Computed values

At the HSE06 level, a Ti–H defect pair (Ti_Hf–H_i) in Hf1 O4 Zr1 (Pc, #7) (polar orthorhombic phase, Hf and Zr in alternate (001) planes, charge 0, spin 1/2, about C1 symmetry, nucleus: H with 1 O at 0.97 Å, 1 Ti at 2.30 Å and 1 Zr at 2.44 Å, part of the defect, 2.3 Å from the atom with the most spin) shows an isotropic hyperfine constant a of the ¹H nucleus of 4.48 MHz, a T(¹H) (A∥ = A_iso + 2T) of 6.81 MHz, a Voronoi atomic spin population ρ of 0.011 electrons and an integrated s spin density inside the atomic PAW sphere of 0.001 electrons.